Calculated properties

compound; symmetry; system; theory; remark; γ_surf [J/m^2]
YZn3; Pnma, No. 62; (001) facet, d_slab = 9.9 Å; DFT-HSE06; doubtful: it includes the strain energy of another functional's geometry; 1.24
Fe7Si; I4/mmm; (100) surface, 3.9 Å film; DFT-r2SCAN; doubtful: it includes the strain energy of another functional's geometry; 2.32
Co2PtNi4; Imm2, No. 44; (100) facet, d_slab = 3.8 Å; EAM (force field); -; 2.38
Zr2N2Se; P6_3/mmc, No. 194; (10-11) facet, d_slab = 9.2 Å; PET-OMat-S (machine-learned potential); -; 1.56
lithium oxide; Pnma, No. 62; (010) facet, d_slab = 6.2 Å; DFT-HSE06; -; 0.78
full-Heusler ZrNi2Ga; -; (110) facet, d_slab = 4.3 Å; BEEF-vdW; -; 1.61
calcium metatantalate; C2/m, No. 12; (010) facet, d_slab = 7.6 Å; MACE-MPA-0+D3(BJ) (machine-learned potential); -; 1.10
ordered Sn0.25Ge0.75Se0.75Te0.25; Cm, No. 8; (010) facet, d_slab = 4.1 Å; DFT-r2SCAN; -; 0.20
plutonium; Fddd, No. 70; (010) facet, d_slab = 9.7 Å; r²SCAN+SOC; doubtful: it includes the strain energy of another functional's geometry; 1.92
potassium orthovanadate; I-42m, No. 121; (100) facet, d_slab = 13.9 Å; DFT-r2SCAN; -; 0.35
YNbN2; Pnma; (010) surface, 4.9 Å film; DFT-HSE06; doubtful: it includes the strain energy of another functional's geometry; 2.08
ordered Hg0.4Zn0.6S; Imm2, No. 44; (100) facet, d_slab = 7.8 Å; DFT-HSE06; -; 0.31
Fe5Al4Si; P4/mmm, No. 123; (101) facet, d_slab = 8.3 Å; MACE-MPA-0 (machine-learned potential); -; 2.19
LaCuIn3; I4mm, No. 107; (100) facet, d_slab = 9.0 Å; DFT-PBEsol; -; 1.01
TiTaZnC; R3m, No. 160; (11-20) facet, d_slab = 7.7 Å; DFT-PBEsol; -; 2.51
RbKPtTe2; Imm2, No. 44; (100) facet, d_slab = 6.0 Å; SevenNet-l3i5+D3(BJ) (machine-learned potential); -; 0.73
Hf2RuZn; P4/mmm, No. 123; (110) facet, d_slab = 6.8 Å; DFT-PBEsol; -; 1.99
NbW; Amm2, No. 38; (110) facet, d_slab = 8.3 Å; r²SCAN+SOC; doubtful: it includes the strain energy of another functional's geometry; 3.23
BeZnS2; Pna21; (100) surface, 15.5 Å film; DFT-PBEsol; -; 0.56
PdNi2Au3Sn6; P-3m1; (10-10) surface, 3.6 Å film; PET-OMat-S (machine-learned potential); -; 0.69
Rb3LaCl6; C2/m, No. 12; (010) facet, d_slab = 12.0 Å; TM; doubtful: it includes the strain energy of another functional's geometry; 0.16
AgAl; C2/m, No. 12; (100) facet, d_slab = 8.2 Å; DFT-HSE06; doubtful: it includes the strain energy of another functional's geometry; 1.06
Cu2ZnCl4; I-42m; (101) surface, 14.2 Å film; SOGGA; doubtful: it includes the strain energy of another functional's geometry; 0.09
WMo8; I4/mmm, No. 139; (101) facet, d_slab = 8.9 Å; PET-OMat-S (machine-learned potential); -; 3.08